InPO4·H2O (P-1) / r²SCAN / single-crystal elastic constant C11 116 GPa / single-crystal elastic constant C12 46.7 GPa / single-crystal elastic constant C13 5.7 GPa / single-crystal elastic constant C22 174 GPa / single-crystal elastic constant C23 36.6 GPa / single-crystal elastic constant C33 155 GPa
TaFe2B4 (Immm, No. 71) / r²SCAN / single-crystal elastic constant C11 572 GPa / single-crystal elastic constant C12 138 GPa / single-crystal elastic constant C13 98.2 GPa / single-crystal elastic constant C22 448 GPa / single-crystal elastic constant C23 132 GPa / single-crystal elastic constant C33 520 GPa
Zn9GaAl2 (P4/mmm, No. 123) / r²SCAN (remark: elastically unstable) / single-crystal elastic constant C11 158 GPa / single-crystal elastic constant C12 52.1 GPa / single-crystal elastic constant C13 50.7 GPa / single-crystal elastic constant C33 156 GPa / single-crystal elastic constant C44 -7.6 GPa / single-crystal elastic constant C66 0.8 GPa
Cu2AgIn (Imm2) / r²SCAN / single-crystal elastic constant C11 116 GPa / single-crystal elastic constant C12 110 GPa / single-crystal elastic constant C13 110 GPa / single-crystal elastic constant C22 162 GPa / single-crystal elastic constant C23 70.6 GPa / single-crystal elastic constant C33 157 GPa
Y6Al2CO (Fm-3m, No. 225) / r²SCAN / single-crystal elastic constant C11 179 GPa / single-crystal elastic constant C12 40.1 GPa / single-crystal elastic constant C44 63.5 GPa
BiVSe2 (C2, No. 5) / r²SCAN / single-crystal elastic constant C44 29.9 GPa / single-crystal elastic constant C55 10.0 GPa / single-crystal elastic constant C66 6.6 GPa / single-crystal elastic constant C15 17.5 GPa / single-crystal elastic constant C25 -0.1 GPa / single-crystal elastic constant C35 -1.0 GPa
C16H18N2O (P-1) / r2SCAN+rVV10 / single-crystal elastic constant C24 -0.2 GPa / single-crystal elastic constant C25 1.0 GPa / single-crystal elastic constant C26 -0.6 GPa / single-crystal elastic constant C34 0.8 GPa / single-crystal elastic constant C35 1.5 GPa / single-crystal elastic constant C36 -0.6 GPa
BaSnOS (Pbcm, No. 57) / r2SCAN+rVV10 / single-crystal elastic constant C11 43.5 GPa / single-crystal elastic constant C12 25.1 GPa / single-crystal elastic constant C13 9.5 GPa / single-crystal elastic constant C22 56.3 GPa / single-crystal elastic constant C23 5.7 GPa / single-crystal elastic constant C33 77.7 GPa
bismuth selenide (Bi2Se3) (C2/m, No. 12) / r2SCAN+rVV10 (remark: elastically unstable) / single-crystal elastic constant C44 18.0 GPa / single-crystal elastic constant C55 16.0 GPa / single-crystal elastic constant C66 3.7 GPa / single-crystal elastic constant C15 -1.5 GPa / single-crystal elastic constant C25 11.8 GPa / single-crystal elastic constant C35 4.0 GPa
Na2AgF6 (P21/c, No. 14) / r²SCAN / single-crystal elastic constant C11 43.5 GPa / single-crystal elastic constant C12 13.9 GPa / single-crystal elastic constant C13 9.4 GPa / single-crystal elastic constant C22 30.5 GPa / single-crystal elastic constant C23 15.8 GPa / single-crystal elastic constant C33 30.5 GPa
CaCuGa (Imm2) / r²SCAN / single-crystal elastic constant C11 130 GPa / single-crystal elastic constant C12 25.2 GPa / single-crystal elastic constant C13 53.1 GPa / single-crystal elastic constant C22 113 GPa / single-crystal elastic constant C23 34.5 GPa / single-crystal elastic constant C33 92.0 GPa
Ca2ZnSn (P21/m, No. 11) / r²SCAN / single-crystal elastic constant C46 -0.6 GPa